Na3Co4S8 (sodium cobalt sulfide) in No. 164 was studied in PBE, where its S p contribution to the DOS at the Fermi level equals 48 %.